First-principles data

When NbSi$_{2}$-on-NbSi$_{2}$(10-12) thermal ALD (Si-terminated starting surface, NbF$_{5}$ pulse then SiH$_{2}$Cl$_{2}$ pulse) (doses: 10 Pa for 2 s then 100 Pa for 10 s, with 5 s purges) is calculated with a mean-field microkinetic model on optB88-vdW//rev-vdW-DF2 (worse than guessing on published processes) (remark: this model missed its lab check; some by-products' volatility is assumed; saturation is unsure, as dense layers rebuild the surface; no growth of NbSi2, with solid Nb3Cl8 favoured; that may be false, as this functional puts deposition too far uphill; not yet steady), the net Nb growth per cycle (100 °C) is 0.00 atoms/nm² and the net Si growth per cycle (100 °C) is 0.00 atoms/nm².